Calculated properties

Task: estimate the PBE0-D3(BJ)//ωB97X-D3(BJ) result for the gas-phase ion-pair formation e⁻ + Ni(OH)(dmap) → Ni(dmap)⁺ + OH⁻ + e⁻ (dmap: 1-dimethylamino-2-propoxo) (remark: not checked against measurements).
Answer: E_th (thermochemical, 0 K) 8.83 eV

Task: estimate the CCSD(T)//ωB97X-D3(BJ) result for the gas-phase dissociative ionization e⁻ + MgCp(SMe) → MgCp + SMe⁺ (rearranged) + 2 e⁻ (remark: not checked against measurements).
Answer: E_th (thermochemical, 0 K) 11.16 eV

Q: What does ωB97M-V//ωB97X-D3(BJ) give for the gas-phase dissociative electron attachment e⁻ + RhCp(CO)(thf) → Rh(CO)(thf) + Cp⁻ (thf: tetrahydrofuran) (remark: not checked against measurements)?
A: The E_th (thermochemical, 0 K) is 1.07 eV.

Task: estimate the CCSD(T)//ωB97X-D3(BJ) result for the gas-phase ion-pair formation e⁻ + HNsBu2 → CH3CHNHCH(CH3)CH2CH3⁺ + C2H5⁻ + e⁻ (parent molecule: di-sec-butylamine) (remark: not checked against measurements).
Answer: E_th (thermochemical, 0 K) 8.68 eV

Q: What does ωB97M-V//ωB97X-D3(BJ) give for neutral loss of NH2 on electron ionization of gaseous Mn(NH2)(CO)3 (products: Mn(CO)3⁺ + NH2 + 2 e⁻) (remark: not checked against measurements; unsure, as CCSD(T) disagrees)?
A: The E_th (thermochemical, 0 K) is 9.52 eV.

Task: estimate the ωB97M-V//ωB97X-D3(BJ) result for gas-phase DEA of PdF(acac) releasing the acac⁻ anion and neutral PdF (acac: acetylacetonato) (remark: not checked against measurements).
Answer: E_th (thermochemical, 0 K) -0.15 eV

Q: What does CCSD(T)//ωB97X-D3(BJ) give for the gas-phase dissociative electron attachment e⁻ + PCl2(OtBu) → PCl2 + OtBu⁻ (remark: not checked against measurements)?
A: The E_th (thermochemical, 0 K) is 1.87 eV.

Task: estimate the r2SCAN-D4//ωB97X-D3(BJ) result for the gas-phase dissociative electron attachment e⁻ + CrO2(NEtMe)2 → CrO2(NEtMe) + NEtMe⁻ (remark: not checked against measurements; the double hybrid and the other functionals disagree).
Answer: E_th (thermochemical, 0 K) 2.04 eV

Task: estimate the ωB97M-V//ωB97X-D3(BJ) result for the gas-phase dissociative electron attachment e⁻ + PMe2(OiPr) → PMe(OiPr) + CH3⁻ (remark: not checked against measurements).
Answer: E_th (thermochemical, 0 K) 3.00 eV

Task: estimate the B2GP-PLYP-D3(BJ)//ωB97X-D3(BJ) result for the gas-phase dissociative ionization e⁻ + Cu(Me-amd)2 → Cu(Me-amd)⁺ + Me-amd + 2 e⁻ (Me-amd: N,N'-dimethylacetamidinato) (remark: not checked against measurements).
Answer: E_th (thermochemical, 0 K) 9.37 eV

Task: estimate the CCSD(T)//ωB97X-D3(BJ) result for the gas-phase ion-pair formation e⁻ + CuCl(NMe3) → CuCl⁻ + NMe3⁺ + e⁻ (remark: not checked against measurements).
Answer: E_th (thermochemical, 0 K) 8.69 eV

Task: estimate the B2GP-PLYP-D3(BJ)//ωB97X-D3(BJ) result for the gas-phase dissociative ionization e⁻ + Ge(hmds)2 → Ge(hmds)⁺ + hmds + 2 e⁻ (hmds: bis(trimethylsilyl)amido) (remark: not checked against measurements).
Answer: E_th (thermochemical, 0 K) 9.35 eV

Q: What does PBE0-D3(BJ)//ωB97X-D3(BJ) give for the gas-phase dissociative ionization e⁻ + CoCp(CO)(SMe2) → CoCp(CO)⁺ + Me2S + 2 e⁻ (remark: not checked against measurements; the double hybrid and the other functionals disagree; a ground state's spin is unsure)?
A: The E_th (thermochemical, 0 K) is 7.92 eV.

Q: What does r2SCAN-D4//ωB97X-D3(BJ) give for the gas-phase ion-pair formation e⁻ + NiH(dmamp) → NiH⁻ + dmamp⁺ (rearranged) + e⁻ (dmamp: 1-dimethylamino-2-methyl-2-propoxo) (remark: not checked against measurements; a ground state's spin is unsure)?
A: The E_th (thermochemical, 0 K) is 8.15 eV.

Task: estimate the PBE0-D3(BJ)//ωB97X-D3(BJ) result for the gas-phase ion-pair formation e⁻ + La(OH)(OiPr)2 → La(OiPr)2⁺ + OH⁻ + e⁻ (remark: not checked against measurements).
Answer: E_th (thermochemical, 0 K) 8.07 eV

Task: estimate the CCSD(T)//ωB97X-D3(BJ) result for the gas-phase dissociative electron attachment e⁻ + TiCl4(NCMe) → TiCl3(NCMe) + Cl⁻ (NCMe: acetonitrile) (remark: not checked against measurements; some of this molecule's thresholds have a large triples correction).
Answer: E_th (thermochemical, 0 K) -0.29 eV

Task: estimate the B2GP-PLYP-D3(BJ)//ωB97X-D3(BJ) result for the gas-phase DEA channel WOCl4(thf) + e⁻ → O⁻ + WCl4(thf) (thf: tetrahydrofuran) (remark: not checked against measurements).
Answer: E_th (thermochemical, 0 K) 4.89 eV

Task: estimate the PBE0-D3(BJ)//ωB97X-D3(BJ) result for the gas-phase dissociative ionization e⁻ + GaH2(hmds) → GaH(hmds) + H⁺ + 2 e⁻ (hmds: bis(trimethylsilyl)amido) (remark: not checked against measurements).
Answer: E_th (thermochemical, 0 K) 16.87 eV

Q: What does ωB97M-V//ωB97X-D3(BJ) give for the gas-phase dissociative electron attachment e⁻ + GaCl2(hmds) → GaCl2⁻ + hmds (hmds: bis(trimethylsilyl)amido) (remark: not checked against measurements)?
A: The E_th (thermochemical, 0 K) is 0.83 eV.

Task: estimate the PBE0-D3(BJ)//ωB97X-D3(BJ) result for the gas-phase dissociative electron attachment e⁻ + CrCp(NH2) → CrCp⁻ + NH2 (remark: not checked against measurements).
Answer: E_th (thermochemical, 0 K) 2.73 eV

Q: What does B2GP-PLYP-D3(BJ)//ωB97X-D3(BJ) give for the gas-phase dissociative ionization e⁻ + La(SiMe3)Cl2 → La(SiMe3)Cl + Cl⁺ + 2 e⁻ (remark: not checked against measurements)?
A: The E_th (thermochemical, 0 K) is 18.32 eV.

Q: What does CCSD(T)//ωB97X-D3(BJ) give for the gas-phase dissociative electron attachment e⁻ + TaCl4(OMe) → TaCl4 + OCH3⁻ (remark: not checked against measurements)?
A: The E_th (thermochemical, 0 K) is 2.63 eV.

Task: estimate the CCSD(T)//ωB97X-D3(BJ) result for neutral loss of NH2 on electron ionization of gaseous WCl5(NH2) (products: WCl5⁺ + NH2 + 2 e⁻) (remark: not checked against measurements; some of this molecule's thresholds have a large triples correction).
Answer: E_th (thermochemical, 0 K) 10.97 eV

Q: What does PBE0-D3(BJ)//ωB97X-D3(BJ) give for the electron-induced cleavage of a free Cr(CO)5(NH3) molecule into neutral Cr(CO)5, the NH3⁺ fragment ion and 2 outgoing electrons (remark: not checked against measurements)?
A: The E_th (thermochemical, 0 K) is 11.25 eV.

Q: What does CCSD(T)//ωB97X-D3(BJ) give for the gas-phase dissociative ionization e⁻ + PhPO3H2 → Ph⁺ + PO(OH)2 + 2 e⁻ (parent molecule: phenylphosphonic acid) (remark: not checked against measurements)?
A: The E_th (thermochemical, 0 K) is 12.65 eV.

Task: estimate the CCSD(T)//ωB97X-D3(BJ) result for the gas-phase dissociative electron attachment e⁻ + Ti(MeCp)H3 → TiH3⁻ + MeCp (remark: not checked against measurements; some of this molecule's thresholds have a large triples correction).
Answer: E_th (thermochemical, 0 K) 3.18 eV

Q: What does CCSD(T)//ωB97X-D3(BJ) give for the gas-phase dissociative electron attachment e⁻ + BMe2(SiMe3) → BMe2 + SiMe3⁻ (remark: not checked against measurements)?
A: The E_th (thermochemical, 0 K) is 2.74 eV.

Task: estimate the B2GP-PLYP-D3(BJ)//ωB97X-D3(BJ) result for the gas-phase dissociative electron attachment e⁻ + SbCl2(OtBu) → SbCl2 + OtBu⁻ (remark: not checked against measurements).
Answer: E_th (thermochemical, 0 K) 1.39 eV

Q: What does CCSD(T)//ωB97X-D3(BJ) give for the gas-phase dissociative electron attachment e⁻ + SiCpF3 → SiF3 + Cp⁻ (remark: not checked against measurements)?
A: The E_th (thermochemical, 0 K) is 1.74 eV.

Task: estimate the CCSD(T)//ωB97X-D3(BJ) result for the gas-phase ion-pair formation e⁻ + Mo(NtBu)Cl → MoCl⁻ + NtBu⁺ (rearranged) + e⁻ (remark: not checked against measurements; some of this molecule's thresholds have a large triples correction; a ground state's spin is unsure).
Answer: E_th (thermochemical, 0 K) 9.90 eV

Q: What does CCSD(T)//ωB97X-D3(BJ) give for the gas-phase dissociative electron attachment e⁻ + InF3(NCMe) → InF2(NCMe) + F⁻ (NCMe: acetonitrile) (remark: not checked against measurements)?
A: The E_th (thermochemical, 0 K) is 1.54 eV.

Task: estimate the B2GP-PLYP-D3(BJ)//ωB97X-D3(BJ) result for the gas-phase dissociative electron attachment e⁻ + W(CO)4(NMe3) → W(CO)3(NMe3)⁻ + CO (remark: not checked against measurements).
Answer: E_th (thermochemical, 0 K) 0.98 eV